Calculated properties

Crystal  Symmetry  Case  Functional  Result
Nb6 S1 Te1  Pm-3, cubic  SL with (m, n) = (1, 1)  LDA (VWN)  density of states within about 0.4 eV of the Fermi energy 0.580 states/eV per atom
Ag1 Cu1 Rh2 Zr8  Pmmm, orthorhombic  SL with (m, n) = (1, 1)  mBEEF  density of states within about 0.4 eV of the Fermi energy 0.631 states/eV per atom
Cu1 Fe1 Nb4  P4/nbm, tetragonal  SL with (m, n) = (1, 1)  GGA-PBEsol  cell volume per atom 15 Å3/atom
Mo1 Rh2 Ta1  P4/mmm, tetragonal  SL with (m, n) = (4, 4)  GGA-PBEsol  cell volume per atom 15 Å3/atom
Sc2VPO8  P2/c  2 + 2 superlattice  CHGNet 0.3.0 (machine-learned potential)  cell volume per atom 11 Å3/atom
Mg2 O6 Ti1 Zr1  R3, rhombohedral  SL with (m, n) = (2, 2)  MS-B86bl  electron effective mass 4.36 m_e
Co4 Ge1 Si1 Y2  C2/m, monoclinic  SL with (m, n) = (2, 2)  GGA-PBEsol  volumetric mass density 7.007 g/cm^3; average nearest-neighbour interatomic distance 2.400 Å; unit-cell parameter a 16.46 Å; unit cell dimension b 3.886 Å; c-axis lattice parameter 7.622 Å; conventional unit cell angle β 90.02 deg
Co3 Ir2 Ni3  Pmn2_1, orthorhombic  SL with (m, n) = (2, 2)  r²SCAN  volumetric mass density 13.04 g/cm^3; average nearest-neighbour interatomic distance 2.501 Å; unit-cell parameter a 8.205 Å; unit cell dimension b 5.229 Å; c-axis lattice parameter 4.378 Å; mean interatomic distance between cobalt and its 12 nearest neighbouring atoms 2.553 Å